Computed values

We ran r²SCAN+U+rVV10 on Co2ClF3 in P-1 (remark: the magnetic order is undecided) and found that its largest local moment is 2.63 Bohr magnetons, its saturation magnetisation μ_0M_s is 0.21 T and its energy of the lowest non-ferromagnetic order relative to the ferromagnetic state is -9 meV per magnetic atom. When the monoclinic bismuth phosphate(14-1) surface in C2/c is calculated with r2SCAN meta-GGA (remark: perhaps lowered by a distortion), the surface formation energy is 0.56 J/m^2. We ran r2SCAN meta-GGA on orthorhombic Ba2Cu2Se3 in Pnma and found that its volume is 25.5 Å³ per atom. When monoclinic Ag2TaSbO6 in P2_1 is calculated with r²SCAN+rVV10, the volume is 13.6 Å³ per atom. We ran r2SCAN meta-GGA on ScInN in Pmmn and found that its volume is 16.6 Å³ per atom. We ran r2SCAN meta-GGA on Mn2AlGe2 in Cmmm and found that its volume is 16.9 Å³ per atom. We ran r2SCAN meta-GGA on tetragonal SrRu2SiBi2 in P4mm and found that its volume is 25.1 Å³ per atom. When orthorhombic LaCoSi2 in Cmcm is calculated with r2SCAN meta-GGA, the formation energy per atom is -0.68 eV atom⁻¹. When triclinic vanadium(III) oxyfluoride in P1 is calculated with HSE06 hybrid DFT, the largest local moment is 1.49 Bohr magnetons, the saturation magnetisation μ_0M_s is 0.00 T and the energy of the lowest non-ferromagnetic order relative to the ferromagnetic state is -43 meV per magnetic atom. When orthorhombic CuSbSe in Pmn2_1 is calculated with r2SCAN meta-GGA, the formation energy per atom is -0.10 eV atom⁻¹. When orthorhombic Fe3NiB2 in Fmm2 is calculated with r2SCAN meta-GGA, the largest local moment is 2.56 Bohr magnetons, the saturation magnetisation μ_0M_s is 1.60 T, the abs(P(EF)) is 43 % and the energy of the lowest non-ferromagnetic order relative to the ferromagnetic state is 121.3 meV per magnetic atom. When trigonal Cu2FeAlO4 in P-3m1 is calculated with r²SCAN+U, the spin-spiral energy gain over the lowest collinear state is 0.4 meV per magnetic atom.